Q: What does PBEsol give for a rhenium atom occupying a tungsten lattice site (ReW) in W2B in #140 (under -2% of biaxial strain in the (001) plane, 25% Re)?
A: The DOS within ~0.4 eV of EF is 0.566 states/eV per atom.

Q: What does PBEsol give for substitutional tungsten (WNb) in Nb (1 in 32)?
A: The DOS within ~0.4 eV of EF is 1.363 states/eV per atom.

Task: estimate the PBEsol result for a gallium atom occupying a silicon lattice site (GaSi) in orthorhombic TiNiSi (12.5% Ga) (remark: doubtful: the average over energy may be far from the value at the Fermi level itself, and can even change the other way).
Answer: DOS within ~0.4 eV of EF 0.585 states/eV per atom

Q: What does PBE give for Si8C7Ge in Pm?
A: The DOS within ~0.4 eV of EF is 0.072 states/eV per atom.

Task: estimate the r2SCAN result for a neutral potassium-site vacancy (VK) in KFe2As2 in #139 (25-atom cell).
Answer: DOS within ~0.4 eV of EF 0.626 states/eV per atom, spin polarization ratio near the Fermi energy -49.87 %, cell spin magnetic moment 10.47 Bohr magnetons and highest spin magnetic moment among all atomic sites 1.704 Bohr magnetons

Task: estimate the PBE result for Ca2MgPbGe2 in #115.
Answer: DOS within ~0.4 eV of EF 0.406 states/eV per atom and CaMgGe–CaPbGe mixing energy (F-43m endmembers as reference) 25.31 meV/atom

Task: estimate the GFN1-xTB (tight binding) result for As substituting for S (site 4 of 4) in TaW2MoS8 in P-6m2 (1 in 24).
Answer: DOS within ~0.4 eV of EF 0.277 states/eV per atom

Q: What does r²SCAN+rVV10 give for NbW3Se8 in #25?
A: The DOS within ~0.4 eV of EF is 0.265 states/eV per atom.

Q: What does WC give for HfZrTi2N4 in #119?
A: The DOS within ~0.4 eV of EF is 0.390 states/eV per atom.

Task: estimate the r2SCAN result for a tungsten atom occupying a titanium lattice site (WTi) in Ta3TiC4 in #221 (25% W) (remark: doubtful).
Answer: DOS within ~0.4 eV of EF 0.319 states/eV per atom

Task: estimate the r²SCAN+rVV10 result for an iodine atom occupying a sulfur lattice site (IS) (site 3 of 4) in ZrTiSe2S2 in #156 (1 in 12).
Answer: DOS within ~0.4 eV of EF 0.239 states/eV per atom

Q: What does r2SCAN give for HfZr2Ti3H6 in #6?
A: The DOS within ~0.4 eV of EF is 0.519 states/eV per atom.

Q: What does SCAN give for MoNbSe4 in #187?
A: The DOS within ~0.4 eV of EF is 0.375 states/eV per atom.

Task: estimate the PBE result for Ta substituting for W (site 2 of 3) in TiW3Al2C2 in P3m1 (1 in 12).
Answer: DOS within ~0.4 eV of EF 0.445 states/eV per atom

Task: estimate the LDA result for C15 HfZn2 (remark: doubtful).
Answer: DOS within ~0.4 eV of EF 0.911 states/eV per atom

Task: estimate the PBEsol result for TiTaAg3Al3 in Pmm2.
Answer: DOS within ~0.4 eV of EF 0.737 states/eV per atom